| crystal | space group | system | theory | lowest zone-centre optic mode frequency (negative when imaginary) [cm-1] |
|---|---|---|---|---|
| HfMoSi2C4 | P3m1 | +2% biaxial strain in the (0001) plane | PBEsol | 43.66 |
| Al2 Pt1 Ru1 | Pmmm | - | HSE06 | 110.1 |